Q: What does r2SCAN give for cleavage through a sheet of interstitial F in the (111) plane of Si (Fd-3m) (1.95 F per nm² or 1 per 4 primitive cells of the plane, neutral cell, cut between atomic planes 2.36 Å apart) (remark: not checked against measurements; may depend on the slab's thickness; less certain, as the guest may lift the face's reconstruction)?
A: The change in the relaxed work of separation per F atom (its segregation energy from the crystal to the new surface, negative if it embrittles) is -3.04 eV, the relative change in the relaxed work of separation (from the pure crystal's) is -31.4 % and the relaxed work of separation (both faces together) is 2.08 J/m².